Relaxed structures from a DFT study of these cases:
- an O vacancy near the interface of amorphous Al2O3 on amorphous In3GaZn2O8
- an O vacancy with 2 N in place of 2 O beside it near the interface of amorphous Al2O3 on amorphous In3GaZn2O8

They can include metastable forms and reference structures, such as a clean host or a free molecule. Learned potentials proposed many of the starting structures, and made any amorphous part.

A periodic cell (Al52Ga10In30N2O155Zn20, charge +5, net moment 1 μB), relaxed in HSE06:
269
Lattice="11 0 0 0 11 0 0 0 26.1985" pbc="T T T"
O 0.314 10.006 0.21
O 7.545 9.446 0.264
In 8.24 3.492 0.413
O 5.435 7.12 0.383
In 2.573 3.709 0.623
Zn 3.612 0.295 0.72
Zn 6.921 0.209 0.78
Ga 5.718 5.278 0.983
O 6.044 3.219 1.123
O 9.197 5.141 1.051
In 3.439 7.423 1.103
In 9.395 9.068 1.07
O 1.308 7.663 1.164
O 3.854 5.187 1.384
In 0.081 5.962 1.41
Zn 0.079 2.401 1.605
O 9.218 2.232 1.706
O 3.271 9.636 1.719
O 3.313 2.007 1.873
Zn 1.334 9.674 1.943
O 1.048 3.958 2.288
O 5.854 0.122 2.423
O 9.461 7.457 2.382
O 0.866 0.75 2.539
O 8.859 10.486 2.565
In 5.357 2.129 2.736
O 6.5 5.696 2.693
Zn 8.441 5.731 2.735
O 3.974 7.222 3.145
Ga 2.34 1.506 3.412
Zn 4.094 5.144 3.361
Ga 10.326 0.079 3.481
Zn 8.92 2.713 3.523
In 4.285 9.461 3.523
O 0.224 9.407 3.609
O 0.545 6.45 3.657
O 7.178 1.992 3.885
O 9.48 4.487 4.104
Ga 10.194 7.711 4.069
In 7.275 10.702 4.092
O 3.526 0.343 4.25
O 4.689 3.486 4.186
Zn 2.315 7.069 4.217
O 6.126 8.947 4.22
In 0.64 4.393 4.353
In 6.339 6.896 4.514
O 10.069 1.478 4.609
O 1.764 2.531 4.844
O 2.617 5.245 4.823
O 8.483 7.092 4.94
O 2.923 8.673 5.148
Zn 1.155 9.43 5.33
In 6.39 2.848 5.586
O 8.829 10.197 5.552
O 6.803 4.955 5.666
O 6.386 0.536 5.936
O 10.774 8.071 5.876
Zn 4.36 0.51 5.957
In 3.253 3.746 5.986
In 8.887 5.023 6.064
O 5.189 6.946 6.278
In 9.193 1.05 6.47
Zn 1.227 1.478 6.481
O 4.628 2.355 6.63
O 0.075 4.726 6.58
In 8.777 8.402 6.675
O 8.184 2.968 6.781
O 1.254 10.578 6.815
In 3.821 8.246 6.998
Zn 0.298 6.589 7.067
Zn 5.809 5.422 7.282
O 4.334 10.293 7.528
O 10.708 1.746 7.627
O 2.192 2.851 7.581
O 9.244 6.479 7.627
O 1.698 7.78 7.834
O 7.143 8.861 7.846
In 6.411 10.859 7.934
O 4.165 4.688 8.106
Ga 0.854 9.484 8.187
O 8.304 0.611 8.386
In 0.374 3.468 8.482
In 4.014 2.565 8.657
In 7.788 2.795 8.861
O 10.123 9.266 8.881
O 5.942 1.737 9.035
O 6.792 4.862 8.973
O 4.279 8.005 9.096
Zn 8.592 5.645 9.268
In 6.403 8.054 9.537
O 9.533 3.91 9.584
In 3.849 10.139 9.639
Zn 2.21 7.553 9.739
O 1.777 9.686 9.786
O 3.226 1.103 9.91
In 4.76 5.255 10.013
In 9.231 10.993 10.09
O 5.941 10.031 10.186
O 1.528 3.704 10.295
O 8.369 7.301 10.379
Ga 10.051 8.109 10.36
O 0.416 6.946 10.547
Zn 1.492 0.526 10.578
O 10.758 1.213 10.553
O 4.522 3.331 10.775
O 8.017 1.818 10.907
Zn 6.007 1.965 11.04
O 3.101 6.34 10.976
O 5.901 6.64 11.122
In 9.781 2.732 11.528
Ga 2.841 2.896 11.477
In 1.207 5.328 11.598
O 9.728 9.472 11.637
O 3.567 9.5 11.965
Zn 5.482 10.268 12.099
Zn 7.523 7.284 12.155
In 4.348 7.55 12.197
O 2.091 1.412 12.279
O 10.571 4.291 12.54
O 5.372 1.069 12.665
O 2.679 4.261 12.728
O 6.119 8.628 12.889
N 6.945 3.6 13.028
Ga 9.905 8.954 13.417
O 10.104 1.558 13.509
Ga 0.99 1.469 13.69
O 8.534 7.724 13.704
In 2.392 9.415 13.677
O 0.576 8.313 13.86
O 3.381 7.418 13.999
N 6.987 3.07 14.071
Zn 3.034 5.401 14.148
Al 0.02 4.178 14.239
O 0.979 5.628 14.326
Ga 5.786 1.262 14.377
O 1.339 10.953 14.647
In 7.042 8.855 14.732
O 1.079 2.898 14.811
O 9.435 9.905 14.975
O 6.522 10.789 15.144
Al 0.664 7.099 15.175
O 9.619 4.179 15.301
In 9.662 0.945 15.442
Al 7.922 4.025 15.488
O 7.308 5.67 15.579
O 3.15 9.429 15.665
O 4.025 5.846 15.876
Al 3.646 7.716 15.931
O 5.638 7.783 16.004
O 5.328 1.754 16.078
O 10.169 7.34 16.084
O 1.962 7.009 16.336
Al 1.943 10.557 16.369
O 2.998 3.627 16.465
Al 5.691 5.942 16.456
Al 8.598 6.625 16.546
Al 9.824 9.057 16.525
Al 1.38 2.726 16.624
Al 2.393 5.289 16.82
O 8.085 8.392 16.785
O 8.23 0.574 16.905
O 10.573 2.134 16.871
Al 6.402 0.479 16.952
O 2.148 1.183 16.967
O 0.367 9.8 16.994
Al 4.486 2.966 17.098
O 7.993 3.196 17.064
O 0.734 4.445 17.07
Al 10.01 3.871 17.212
O 5.669 4.302 17.266
Al 6.427 8.335 17.627
O 5.624 10.003 17.63
O 8.961 5.327 17.658
O 6.707 6.451 17.952
O 4.022 7.818 17.956
Al 7.252 4.577 18.09
O 2.625 10.216 18.2
Al 8.316 1.741 18.291
Al 4.156 9.497 18.482
O 6.565 1.431 18.573
O 4.085 2.143 18.577
O 2.708 5.411 18.556
Al 2.514 1.159 18.842
Al 0.921 9.593 18.751
O 1.36 2.696 18.866
O 9.67 3.261 18.997
Al 2.918 7.044 19.151
O 1.399 7.924 19.198
O 10.207 9.035 19.218
Al 1.403 4.443 19.272
O 6.781 8.461 19.343
O 9.331 0.832 19.422
O 0.846 0.274 19.505
Al 10.829 1.875 19.504
O 0.055 5.549 19.476
O 7.462 4.696 19.826
Al 7.24 6.779 19.785
Al 5.187 1.619 19.895
Al 9.394 4.93 19.924
Al 10.711 7.327 19.888
O 8.965 6.74 19.987
O 4.514 9.373 20.21
Al 9.43 10.264 20.23
O 3.405 0.784 20.443
Al 6.299 9.699 20.553
O 3.527 6.749 20.779
O 5.945 0.42 21.031
O 5.892 2.866 21.015
O 1.941 4.295 21.003
O 6.008 6.342 20.966
O 7.987 9.923 21.056
O 0.39 1.941 21.235
Al 0.875 0.212 21.435
Al 6.136 4.594 21.382
O 1.879 9.737 21.409
Al 3.59 10.266 21.482
O 9.828 4.576 21.603
O 0.131 7.349 21.604
O 10.342 10.419 21.708
Al 2.958 5.471 21.841
Al 4.914 7.48 21.844
Al 1.335 3.063 22.126
O 6.139 8.773 22.126
Al 6.599 1.653 22.236
O 4.388 4.552 22.354
Al 1.615 8.134 22.406
Al 0.069 5.725 22.536
O 3.511 8.48 22.626
O 8.202 2.322 22.697
Al 7.608 9.549 22.728
O 7.176 4.842 22.851
O 1.846 6.318 22.891
O 2.715 2.377 23.015
Al 8.83 4.128 23.013
O 4.031 10.966 23.142
O 1.014 0.376 23.327
O 0.605 4.044 23.339
Al 10.45 10.009 23.412
O 7.055 0.086 23.493
Al 4.15 3.253 23.51
O 9.006 8.889 23.531
O 5.049 6.748 23.597
O 5.574 2.214 23.66
O 9.722 5.851 23.723
Al 2.637 0.788 23.805
O 0.706 8.796 23.865
Al 6.461 5.819 24.158
Al 8.593 1.549 24.263
Al 4.072 8.099 24.255
Al 5.425 10.935 24.277
Al 9.201 7.342 24.433
O 9.865 0.337 24.553
O 9.358 3.339 24.639
O 7.473 7.143 24.796
O 5.337 9.224 24.837
Al 0.091 3.774 24.981
O 4.004 3.322 25.279
Al 0.539 0.538 25.378
O 2.761 8.011 25.365
O 2.351 0.451 25.467
O 6.434 4.644 25.481
O 7.459 1.79 25.626
Al 5.693 2.581 25.578
Al 0.96 8.356 25.628
O 5.191 0.775 25.836
O 10.228 7.692 25.808
Al 6.494 8.258 25.789
O 0.537 2.266 25.853
O 1 4.893 25.98

A periodic cell (Al52Ga10In30N2O155Zn20, charge +5, net moment 1 μB), relaxed in HSE06:
269
Lattice="11 0 0 0 11 0 0 0 26.1985" pbc="T T T"
O 0.321 10.017 0.211
O 7.549 9.454 0.26
In 8.246 3.493 0.42
O 5.434 7.127 0.383
In 2.575 3.706 0.629
Zn 3.623 0.292 0.724
Zn 6.924 0.214 0.782
Ga 5.719 5.284 0.984
O 6.052 3.225 1.124
O 9.202 5.143 1.054
In 3.436 7.422 1.1
In 9.395 9.069 1.073
O 1.305 7.668 1.161
O 3.856 5.187 1.382
In 0.085 5.965 1.421
Zn 0.081 2.397 1.609
O 9.22 2.227 1.71
O 3.273 9.633 1.719
O 3.315 2.001 1.879
Zn 1.337 9.675 1.944
O 1.052 3.951 2.292
O 5.85 0.121 2.418
O 9.459 7.457 2.385
O 0.866 0.745 2.539
O 8.857 10.482 2.569
In 5.362 2.129 2.732
O 6.5 5.696 2.693
Zn 8.441 5.729 2.738
O 3.956 7.217 3.143
Ga 2.34 1.497 3.417
Zn 4.089 5.141 3.361
Ga 10.328 0.072 3.479
Zn 8.92 2.697 3.531
In 4.275 9.443 3.531
O 0.223 9.4 3.611
O 0.537 6.441 3.658
O 7.178 1.975 3.888
O 9.477 4.473 4.104
Ga 10.187 7.705 4.077
In 7.268 10.686 4.094
O 4.688 3.483 4.181
Zn 2.307 7.061 4.224
O 6.125 8.928 4.201
O 3.501 0.316 4.259
In 0.637 4.379 4.353
In 6.339 6.884 4.524
O 10.069 1.46 4.617
O 1.76 2.519 4.849
O 2.61 5.235 4.821
O 8.481 7.076 4.946
O 2.92 8.657 5.164
Zn 1.154 9.42 5.329
In 6.383 2.83 5.581
O 8.812 10.173 5.568
O 6.797 4.939 5.673
O 6.354 0.495 5.925
O 10.771 8.056 5.882
Zn 4.34 0.483 5.964
In 3.247 3.742 5.99
In 8.88 5.001 6.064
O 5.176 6.934 6.277
In 9.204 1.022 6.48
Zn 1.222 1.459 6.487
O 4.62 2.337 6.609
O 0.076 4.705 6.577
In 8.774 8.379 6.695
O 8.177 2.934 6.769
O 1.224 10.557 6.823
In 3.807 8.225 7.021
Zn 0.293 6.566 7.067
Zn 5.793 5.411 7.284
O 10.708 1.732 7.643
O 2.196 2.827 7.581
O 9.241 6.447 7.628
O 4.3 10.285 7.563
O 1.689 7.743 7.847
O 7.123 8.806 7.861
In 6.399 10.804 7.918
O 4.149 4.673 8.098
Ga 0.835 9.439 8.179
O 8.293 0.567 8.378
In 0.377 3.467 8.472
In 4.024 2.532 8.631
In 7.759 2.757 8.839
O 10.108 9.205 8.877
O 5.926 1.671 9.005
O 6.773 4.823 8.968
O 4.255 7.978 9.108
Zn 8.566 5.613 9.261
O 9.507 3.875 9.548
In 6.369 8.019 9.565
In 3.835 10.119 9.686
Zn 2.191 7.507 9.764
O 1.762 9.65 9.777
O 3.159 1.121 9.956
In 4.741 5.214 10.026
In 9.175 10.933 10.096
O 5.947 10.014 10.18
O 1.47 3.645 10.316
O 8.348 7.25 10.385
Ga 10.045 8.038 10.357
Zn 1.419 0.413 10.6
O 10.703 1.131 10.61
O 0.416 6.883 10.579
O 4.53 3.267 10.705
O 7.992 1.801 10.89
Zn 6 1.923 11.02
O 3.088 6.287 11.001
O 5.861 6.603 11.151
Ga 2.825 2.705 11.349
In 9.767 2.742 11.448
O 9.679 9.416 11.617
In 1.281 5.275 11.687
O 3.59 9.46 11.918
Zn 5.485 10.204 12.098
Zn 7.504 7.233 12.165
O 2.045 1.279 12.301
In 4.304 7.452 12.299
O 10.534 4.275 12.504
O 2.803 4.068 12.631
O 5.364 1.022 12.651
O 6.122 8.579 12.896
N 6.947 3.583 13.038
Ga 9.91 8.892 13.387
O 10.066 1.668 13.59
Ga 0.924 1.432 13.682
O 8.537 7.668 13.715
O 0.614 8.303 13.735
In 2.433 9.483 13.676
O 3.335 7.583 14.048
N 6.982 3.041 14.076
Al 10.915 4.143 14.204
O 1.031 5.511 14.219
Ga 5.813 1.228 14.35
Zn 2.786 4.188 14.442
In 7.049 8.834 14.724
O 1.284 10.949 14.68
O 1.111 2.923 14.777
O 9.463 9.877 14.941
Al 0.79 7.049 14.994
O 6.577 10.787 15.135
O 9.569 4.253 15.305
In 9.643 0.901 15.471
Al 7.868 4.01 15.512
O 7.287 5.67 15.565
O 3.181 9.505 15.709
O 10.262 7.301 15.908
Al 3.632 7.737 15.884
O 5.319 1.736 16.048
O 4.021 5.907 15.957
O 5.68 7.813 16.013
O 3.032 3.656 16.329
Al 8.706 6.579 16.344
O 1.929 7.058 16.303
Al 9.907 8.979 16.442
Al 1.941 10.572 16.39
Al 5.677 5.98 16.473
Al 1.332 2.736 16.672
O 10.562 2.181 16.83
Al 2.424 5.396 16.807
O 8.174 8.314 16.755
Al 6.402 0.473 16.942
O 8.218 0.599 16.924
O 2.151 1.218 16.956
O 0.762 4.47 17.024
O 0.367 9.801 17.017
Al 4.529 2.971 17.075
O 8.019 3.224 17.1
Al 10.005 3.922 17.218
O 5.712 4.288 17.209
O 8.963 5.395 17.615
Al 6.502 8.327 17.619
O 5.662 9.995 17.622
O 6.63 6.449 18.006
O 3.996 7.841 17.953
Al 7.266 4.651 18.084
O 2.634 10.263 18.225
Al 8.284 1.767 18.302
Al 4.169 9.506 18.447
O 2.717 5.423 18.547
O 6.532 1.447 18.559
O 4.065 2.208 18.56
Al 2.518 1.174 18.837
O 1.36 2.73 18.826
Al 0.929 9.611 18.779
O 9.707 3.312 18.998
Al 2.933 7.065 19.154
O 1.411 7.939 19.214
Al 1.414 4.473 19.282
O 6.833 8.493 19.338
O 10.234 9.061 19.277
O 9.323 0.88 19.431
O 0.844 0.314 19.505
Al 10.829 1.912 19.513
O 0.065 5.574 19.473
O 7.489 4.708 19.824
Al 7.253 6.805 19.79
Al 5.17 1.65 19.892
Al 9.409 4.953 19.95
Al 10.717 7.353 19.907
O 8.977 6.753 20.015
O 4.528 9.406 20.186
Al 9.435 10.303 20.239
O 3.426 0.828 20.428
Al 6.309 9.727 20.538
O 3.546 6.76 20.778
O 5.942 0.447 21.026
O 5.897 2.891 21.006
O 1.958 4.313 21.004
O 6.028 6.362 20.975
O 7.99 9.971 21.061
O 0.409 1.978 21.231
Al 0.877 0.245 21.447
Al 6.153 4.614 21.381
O 1.893 9.777 21.404
Al 3.61 10.299 21.463
O 9.853 4.586 21.619
O 0.145 7.366 21.62
O 10.343 10.464 21.72
Al 2.975 5.492 21.847
Al 4.926 7.497 21.844
Al 1.35 3.089 22.137
O 6.144 8.797 22.112
Al 6.602 1.674 22.23
O 4.402 4.57 22.361
Al 1.629 8.159 22.407
Al 0.086 5.746 22.557
O 3.518 8.498 22.619
O 8.208 2.337 22.695
Al 7.609 9.57 22.724
O 7.189 4.857 22.854
O 1.863 6.339 22.897
O 2.73 2.393 23.012
Al 8.841 4.142 23.022
O 4.041 10.985 23.134
O 1.023 0.409 23.331
O 0.628 4.067 23.355
Al 10.447 10.023 23.415
O 7.062 0.103 23.495
Al 4.161 3.271 23.515
O 9.007 8.9 23.522
O 5.056 6.766 23.595
O 5.583 2.233 23.658
O 9.729 5.865 23.732
Al 2.651 0.806 23.808
O 0.716 8.822 23.864
Al 6.463 5.83 24.159
Al 8.595 1.556 24.26
Al 4.072 8.113 24.252
Al 5.431 10.947 24.275
Al 9.199 7.357 24.432
O 9.87 0.348 24.556
O 9.369 3.347 24.641
O 7.474 7.154 24.798
O 5.339 9.235 24.834
Al 0.099 3.783 24.991
O 4.007 3.326 25.283
Al 0.55 0.547 25.377
O 2.761 8.02 25.362
O 2.363 0.456 25.466
O 6.432 4.652 25.479
O 7.465 1.801 25.625
Al 5.699 2.591 25.578
Al 0.962 8.37 25.629
O 5.197 0.785 25.833
O 10.228 7.711 25.802
Al 6.493 8.268 25.79
O 0.55 2.274 25.858
O 1.005 4.901 25.992

A periodic cell (Al52Ga10In30N2O155Zn20, charge +4, net moment 2 μB), relaxed in HSE06:
269
Lattice="11 0 0 0 11 0 0 0 26.1985" pbc="T T T"
O 0.312 10.032 0.203
O 7.538 9.459 0.251
In 8.229 3.515 0.391
O 5.416 7.128 0.368
In 2.558 3.713 0.624
Zn 3.613 0.305 0.729
Zn 6.931 0.227 0.779
O 9.18 5.183 0.982
Ga 5.696 5.285 0.978
O 6.036 3.228 1.112
In 3.423 7.43 1.105
In 9.388 9.089 1.063
O 1.296 7.69 1.151
O 3.837 5.192 1.388
In 0.06 5.994 1.392
Zn 0.06 2.4 1.601
O 9.196 2.24 1.674
O 3.259 9.644 1.718
O 3.295 2.013 1.876
Zn 1.324 9.702 1.943
O 1.033 3.955 2.275
O 5.837 0.13 2.4
O 9.434 7.479 2.371
O 0.853 0.769 2.547
O 8.837 10.511 2.543
In 5.349 2.135 2.724
O 6.479 5.714 2.672
Zn 8.419 5.737 2.689
O 3.946 7.228 3.143
Ga 2.33 1.529 3.432
Zn 4.073 5.125 3.378
Ga 10.302 0.09 3.474
Zn 8.873 2.715 3.494
In 4.244 9.448 3.54
O 0.535 6.478 3.602
O 0.206 9.425 3.602
O 7.155 1.974 3.901
O 9.4 4.503 3.994
Ga 10.176 7.72 4.061
In 7.231 10.702 4.082
O 4.679 3.466 4.171
Zn 2.293 7.067 4.221
O 6.097 8.941 4.205
O 3.485 0.327 4.254
In 0.598 4.417 4.308
In 6.328 6.891 4.514
O 10.043 1.493 4.596
O 2.623 5.247 4.817
O 1.746 2.546 4.865
O 8.469 7.105 4.935
O 2.889 8.668 5.161
Zn 1.132 9.46 5.333
O 8.782 10.186 5.519
In 6.304 2.861 5.577
O 6.785 4.968 5.651
O 6.319 0.54 5.935
O 10.758 8.094 5.865
Zn 4.291 0.521 5.976
In 8.886 5.014 6.007
In 3.117 3.807 6.116
O 0.017 4.81 6.312
O 5.158 6.938 6.273
In 9.102 1.057 6.417
Zn 1.142 1.529 6.472
O 4.519 2.374 6.625
In 8.767 8.391 6.673
O 8.117 2.966 6.753
O 1.248 10.604 6.826
Zn 0.281 6.563 7.026
In 3.799 8.236 7.008
Zn 5.8 5.423 7.28
O 4.297 10.282 7.541
O 10.615 1.725 7.603
O 9.245 6.46 7.627
O 2.085 2.83 7.696
O 1.675 7.766 7.842
O 7.117 8.832 7.832
In 6.38 10.832 7.925
O 4.139 4.674 8.105
Ga 0.862 9.482 8.182
O 8.282 0.574 8.326
In 3.973 2.541 8.683
In 7.767 2.765 8.832
O 10.13 9.265 8.884
O 5.92 1.722 8.995
In 0.344 3.027 8.959
O 6.776 4.864 8.96
O 4.258 7.984 9.104
Zn 8.608 5.615 9.262
In 6.401 8.04 9.542
O 9.446 3.842 9.687
Zn 2.192 7.493 9.741
In 3.831 10.112 9.663
O 1.748 9.689 9.808
In 9.31 0.026 10.016
O 3.219 1.08 9.957
In 4.769 5.221 10.025
O 5.917 10.013 10.184
O 1.681 3.697 10.4
O 8.392 7.298 10.378
Ga 10.079 8.102 10.374
O 10.8 1.384 10.48
O 0.429 6.918 10.598
Zn 1.49 0.485 10.681
O 8.013 1.596 10.834
O 4.587 3.292 10.785
Zn 6.025 1.862 11.009
O 3.115 6.315 10.999
O 5.913 6.626 11.116
Ga 2.943 2.849 11.572
O 9.803 9.512 11.614
In 9.519 2.693 11.75
In 1.254 5.302 11.695
O 3.589 9.49 11.964
Zn 5.504 10.268 12.126
Zn 7.545 7.275 12.15
In 4.363 7.535 12.201
O 2.127 1.371 12.335
O 10.624 4.21 12.555
O 5.397 1.069 12.671
O 2.801 4.232 12.791
O 6.136 8.608 12.881
N 7.617 3.309 13.026
Ga 9.939 8.994 13.398
O 10.141 1.45 13.479
Ga 1.006 1.471 13.732
O 8.571 7.748 13.685
In 2.45 9.446 13.693
O 0.621 8.355 13.827
O 3.414 7.419 14.016
N 7.312 2.811 14.163
Zn 3.126 5.377 14.189
O 1.016 5.654 14.222
Ga 5.982 1.368 14.344
Al 0.018 4.221 14.262
In 7.057 8.856 14.725
O 1.388 10.956 14.666
O 1.046 2.918 14.829
O 9.456 9.926 14.964
Al 0.73 7.116 15.104
O 6.532 10.781 15.119
O 9.633 4.321 15.349
In 9.531 1.003 15.401
Al 7.924 3.962 15.463
O 7.316 5.629 15.59
O 3.161 9.416 15.696
O 4.048 5.836 15.904
Al 3.669 7.708 15.949
O 10.23 7.338 16.004
O 5.663 7.768 16.005
O 5.339 1.74 16.057
O 1.977 6.979 16.311
Al 8.693 6.562 16.421
Al 1.945 10.553 16.38
O 2.996 3.617 16.466
Al 5.714 5.926 16.469
Al 9.855 9.041 16.478
Al 1.357 2.727 16.639
O 10.529 2.158 16.84
Al 2.412 5.279 16.835
O 8.133 8.325 16.753
Al 6.371 0.459 16.918
O 8.201 0.554 16.912
O 2.116 1.182 16.979
O 0.382 9.771 17.004
Al 4.502 2.946 17.073
O 8.036 3.217 17.109
O 0.741 4.453 17.1
Al 9.996 3.897 17.235
O 5.686 4.279 17.27
Al 6.48 8.313 17.614
O 5.638 9.971 17.609
O 8.966 5.381 17.686
O 3.995 7.815 17.947
O 6.648 6.443 17.996
Al 7.264 4.608 18.091
O 2.634 10.23 18.216
Al 8.283 1.727 18.275
Al 4.165 9.488 18.46
O 6.545 1.406 18.571
O 4.08 2.132 18.559
O 2.71 5.414 18.568
Al 2.51 1.163 18.84
Al 0.921 9.603 18.76
O 1.361 2.699 18.866
O 9.725 3.314 19.025
Al 2.909 7.05 19.153
O 1.4 7.939 19.214
O 10.212 9.055 19.248
Al 1.382 4.456 19.257
O 6.812 8.48 19.335
O 9.322 0.868 19.423
O 0.834 0.285 19.511
Al 10.826 1.901 19.514
O 0.064 5.591 19.494
O 7.473 4.703 19.836
Al 7.242 6.791 19.786
Al 5.18 1.626 19.883
Al 9.405 4.958 19.931
Al 10.704 7.355 19.909
O 8.962 6.759 20.03
O 4.519 9.389 20.194
Al 9.433 10.297 20.232
O 3.392 0.807 20.452
Al 6.303 9.714 20.539
O 3.531 6.764 20.777
O 5.925 0.429 21.036
O 5.888 2.876 21.003
O 1.934 4.307 20.995
O 6.011 6.355 20.969
O 7.985 9.964 21.055
O 0.389 1.955 21.243
Al 0.879 0.229 21.438
Al 6.149 4.604 21.365
O 1.885 9.756 21.418
Al 3.599 10.287 21.471
O 9.839 4.591 21.612
O 0.129 7.374 21.624
O 10.341 10.446 21.714
Al 2.958 5.481 21.828
Al 4.916 7.49 21.841
Al 1.336 3.081 22.125
O 6.144 8.784 22.113
Al 6.587 1.666 22.229
O 4.387 4.565 22.346
Al 1.622 8.151 22.409
Al 0.073 5.742 22.542
O 3.517 8.491 22.624
O 8.194 2.331 22.686
Al 7.605 9.566 22.721
O 7.178 4.851 22.846
O 1.853 6.332 22.886
O 2.715 2.39 23.011
Al 8.83 4.136 23.006
O 4.031 10.977 23.141
O 1.014 0.395 23.337
O 0.616 4.063 23.344
Al 10.445 10.021 23.411
O 7.051 0.099 23.493
Al 4.146 3.272 23.506
O 9.002 8.9 23.524
O 5.05 6.758 23.592
O 5.569 2.233 23.653
O 9.726 5.864 23.731
Al 2.642 0.804 23.806
O 0.709 8.817 23.865
Al 6.459 5.828 24.151
Al 8.584 1.557 24.252
Al 4.071 8.104 24.254
Al 5.422 10.941 24.277
Al 9.196 7.355 24.431
O 9.858 0.35 24.548
O 9.357 3.346 24.624
O 7.469 7.153 24.793
O 5.334 9.231 24.83
Al 0.085 3.794 24.98
O 3.994 3.334 25.275
Al 0.541 0.558 25.364
O 2.757 8.022 25.36
O 2.355 0.471 25.468
O 6.421 4.655 25.472
O 7.451 1.805 25.613
Al 5.683 2.589 25.57
Al 0.959 8.382 25.626
O 5.185 0.786 25.829
O 0.535 2.284 25.848
O 10.224 7.72 25.8
Al 6.487 8.266 25.787
O 0.994 4.913 25.98
